ωB97M-V/SMD//B3LYP-D4 with no outer waters run on [TiCl(OH)4]²⁻ anion in water, TBP-5, doublet finished: HOMO energy = -6.515 eV, LUMO energy (may be a diffuse state) = 0.796 eV, continuum solvation energy = -854.3 kJ/mol, dipole moment (about the center of mass) = 4.19 D